First-principles data

RbH4VO2F4 in C2/c, neutral Vac_H center (site 2 of 2), 24-atom host supercell by r2SCAN -> average outward displacement of the defect's nearest neighbors 0.242 Å, greatest distance moved by any host atom 0.279 Å
Rb3RhF6 in P-3m1 by SevenNet-0 (machine-learned potential) -> K0 13 GPa
Zr5Ga3(101) surface in I4/mcm, thickness t = 4.8 Å by HSE06 -> theoretical band-gap energy 0.0 eV; vs experiment: bulk Zr5Ga3 (phase not stated): band gap = 0 eV (a metal, no gap)
ordered Zr0.5Ti1.5Ge in I4mm by PBEsol -> K0 135 GPa